First-principles data

At the DFT-HSE06 level, a Ge dangling bond (backed by two Ge and one Si) with added SH near the interface of SiO2 on relaxed Si0.25Ge0.75(001) (Si0.25Ge0.75 side of interface 2, d = 0.5 Å) (remark: one site in one model; the site was built around H, so may be tight; a lower structure may be missing; the passivant also bonds to other atoms; its rebonding leaves an atom further out short of a bond; its depth differs with its charge; not checked against measurements) shows a binding energy with respect to a gas-phase SH radical, positive when bound, with charge q = +1 before and after of 1.70 eV.

At the HISS level, a Ga dangling bond (backed by three N) with added SH near the interface of SiO2 on the polar faces of GaN (0.7 Å into the GaN from interface 1, the Ga face, (0001), of GaN against SiO2) (remark: one site in one model; the site was built around H, so may be tight; a lower structure may be missing; the passivant also bonds to other atoms; a nearby site is lower; a lower state of another sort isn't counted; its depth differs with its charge; not checked against measurements) shows a binding energy (positive if bound) relative to a free SH radical, Fermi level at the VBM of GaN of 2.58 eV.